Simulation summary

NbOIBr2 (space group C2) by rVV10 => bulk modulus B 20 GPa
SnSi<sub>3</sub>Ge<sub>6</sub> (space group Cm, monoclinic) by PET-OMAD-S (machine-learned potential) => bulk modulus B 67 GPa
Pb<sub>4</sub>Sn<sub>5</sub>Si<sub>3</sub> (space group P3m1, trigonal) by PET-MAD-S 1.6 (machine-learned potential) => bulk modulus B 42 GPa
Tl<sub>2</sub>ZnSe<sub>4</sub> (space group I-42m, tetragonal) by PET-MAD-S 1.6 (machine-learned potential) => bulk modulus B 32 GPa
Ga<sub>3</sub>NPAs (space group Imm2, orthorhombic) by PET-OMAD-S (machine-learned potential) => bulk modulus B 94 GPa
In<sub>3</sub>Pd<sub>2</sub>NiCa<sub>6</sub> (space group Cmmm, orthorhombic) by GGA-PBEsol => bulk modulus B 47 GPa
ZnCaGe (space group F-43m, cubic) by PET-MAD-S 1.6 (machine-learned potential) => bulk modulus B 57 GPa
CdCu<sub>2</sub>I<sub>4</sub> (space group I-42m, tetragonal) by LDA => bulk modulus B 26 GPa